{"formula": "CsCl-type HgLu", "sg": "Pm-3m", "xc": "PBEsol with the coupling to phonons", "Sommerfeld coefficient [mJ/(mol K²)]": 4.07}
{"formula": "tetragonal Sn4CuLiTe5", "sg": "I-4", "xc": "DFT-r2SCAN", "atomic volume [Å³/atom]": 30}
{"formula": "L12 Sn3La", "xc": "PBEsol, fully quasi-harmonic", "mean linear thermal expansion coefficient at 300 K (full QHA, PBEsol) [ppm/K]": 19.5, "measured": "linear thermal expansion coefficient 18.8 10⁻⁶/K (293 K)"}
{"formula": "BaSrCd2", "sg": "Fm-3m", "xc": "DFT-PBE", "heat of formation [eV per atom]": -0.3}
{"formula": "cubic PbHgAu", "sg": "F-43m", "xc": "DFT-r2SCAN", "ρ [g/cc]": 12.84, "signed distance to the hull of all other phases (positive above) [meV/atom]": 17, "cohesive energy [eV per atom]": 2.29, "total density of states (TDOS) at EF [per eV per atom]": 0.36}
{"formula": "monoclinic YAs2O4Cl", "sg": "P2/c", "xc": "r2SCAN+D4", "ρ [g/cc]": 4.78, "signed distance to the hull of all other phases (positive above) [meV/atom]": 7}
{"formula": "trigonal Sc2PH2", "sg": "P-3m1", "xc": "DFT-r2SCAN", "ρ [g/cc]": 3.11, "signed distance to the hull of all other phases (positive above) [meV/atom]": 33, "cohesive energy [eV per atom]": 4.32, "total density of states (TDOS) at EF [per eV per atom]": 0.29}
{"formula": "Ti2CN", "sg": "I41/amd", "xc": "DFT-r2SCAN", "lowest intraband plasma frequency over all polarization directions [eV]": 4.32, "maximum directional plasma frequency ωp,max [eV]": 6.04, "root-mean-square Fermi speed ⟨v_F²⟩^(1/2) [10⁵ m/s]": 6.11, "ρλ [10⁻¹⁶ Ω m²]": 10.2, "best-axis ρλ product [10⁻¹⁶ Ω m²]": 8.9, "resistivity–mean free path product along the least favorable axis [10⁻¹⁶ Ω m²]": 14.9}